When orthorhombic MgCdZnO3 in Imm2 (uniaxially strained by -1.5% along [100]) is calculated with DFT-PBE, the volume is 13.7 Å³ per atom.